crystal & space group & case & method & remark & result \\
\hline
NbHfN2 & P-6m2 & C_N, 1 in every 18 substituted & GGA-PBEsol & - & substitution energy E_sub 1.62 eV \\
Al2PAs & Pm & Te substituting for As (site 2 of 3), 1 in 6 & HSE & doubtful & net spin magnetisation per cell 0.000 μB; highest spin moment of any atom 0.000 μB \\